- amorphous InGaZnO₄ cooled from the melt at 270 K/ps, metal with the most spin at an O vacancy holding one H (charge 0; with one electron trapped on metals): HSE06 on r²SCAN geometries (remark: not checked against measurements; a learned potential made the glass; this method's Ga and In couplings were 30 to 70% too small in two measured radicals; the isotropic part lacks core polarization; such forms are almost never the stable ones; most sites may ionize in a larger cell) isotropic ⁶⁹Ga hyperfine coupling (mean over 5 sites where that is Ga) 1959 MHz, isotropic ⁶⁹Ga hyperfine coupling (lowest of 5 sites where that is Ga) 1123 MHz, isotropic ⁶⁹Ga hyperfine coupling (highest of 5 sites where that is Ga) 4215 MHz, scatter (1σ) of the isotropic ⁶⁹Ga hyperfine coupling (over 5 sites where that is Ga) 1277 MHz
- amorphous GaZnO_x (Ga/Zn = 2/1), Ga atom (neighbours O at 1.86, 1.87 and 1.87 Å; nearest metal Ga at 2.75 Å; 1.97 Å from the defect) with the most spin in its sphere at an O vacancy holding one H (charge 0; as H on metal; the missing O was bonded to 3 Ga; nearest metals Ga at 1.7 Å, Ga at 2.0 Å, Ga at 2.0 Å, Zn at 3.5 Å and Ga at 3.5 Å): LAK on r²SCAN geometries (remark: not checked against measurements; a learned potential made the glass; the isotropic part lacks core polarization; this form is never the stable one in HSE06) isotropic ⁶⁹Ga hyperfine coupling 2318 MHz, principal ⁶⁹Ga hyperfine value (smallest in size) 2248 MHz, principal ⁶⁹Ga hyperfine value (middle in size) 2252 MHz, principal ⁶⁹Ga hyperfine value (largest in size) 2455 MHz
- amorphous GaZnO_x (Ga/Zn = 1/1), Ga atom (neighbours O at 1.82, 1.93 and 1.95 Å; nearest metal Ga at 2.87 Å; 1.9 Å from the defect) with the most spin in its sphere at an O vacancy holding one H (charge 0; as H on metal; the missing O was bonded to 1 Ga and 3 Zn; nearest metals Zn at 1.8 Å, Zn at 1.9 Å, Ga at 1.9 Å, Ga at 2.9 Å and Zn at 3.0 Å): LAK on r²SCAN geometries (remark: not checked against measurements; a learned potential made the glass; it may ionize in a larger cell; the isotropic part lacks core polarization; this form is never the stable one in HSE06) isotropic ⁶⁹Ga hyperfine coupling 3970 MHz, principal ⁶⁹Ga hyperfine value (smallest in size) 3894 MHz, principal ⁶⁹Ga hyperfine value (middle in size) 3895 MHz, principal ⁶⁹Ga hyperfine value (largest in size) 4121 MHz